Crystal & System & Functional & B 2p contribution to the orbital from which the electron is removed in vertical ionisation [%] & B 2s contribution to the orbital from which the electron is removed in vertical ionisation [%] & C 2p contribution to the orbital from which the electron is removed in vertical ionisation [%] & H 1s contribution to the orbital from which the electron is removed in vertical ionisation [%] & Fraction of the vertically ionized orbital outside the occupied free-atom shells [%] & rms radius of the hole orbital for vertical ionization [Å] \\
\hline
gaseous BMe(NMe2) & name: (dimethylamido)(methyl)boron & ωB97M-V//ωB97X-D3(BJ) & 57 & 18 & 7 & 7 & 6 & 1.5 \\